| Compound | Space group | Case | Theory | ΔH_f [eV per atom] | measured |
|---|---|---|---|---|---|
| sodium metaborate | P21/c | - | r²SCAN | -2.40 | NaBO2 (R-3c): formation enthalpy -977 kJ/mol (298 K) |
| LiBi2CuS4 | Cmcm | - | r2SCAN+rVV10 | -0.54 | - |
| K3O(NO2) | I4cm | - | PBE | -0.99 | - |
| Ir2PoI5 | P1 | without spin polarization | r2SCAN+rVV10 | -0.16 | - |
| Er2NiSb2 | P-4m2 | - | r²SCAN | -1.13 | - |
| B2 ScAl | Pm-3m | - | r²SCAN | -0.47 | - |
| Bi8B27O36F9 | P1 | no spin | r2SCAN+rVV10 | -2.34 | - |
| Mn5Br8 | C2/m | - | r2SCAN+U | -1.07 | - |
| LiMo2O4 | P21/c | - | r²SCAN | -2.02 | - |
| K2PdBi2 | Cmmm | - | r²SCAN | -0.41 | - |
| Gd3Ru2Ge3 | Cmcm | - | r²SCAN | -0.77 | - |
| CuBe3S4 | Pmm2 | - | r2SCAN+rVV10 | -0.95 | - |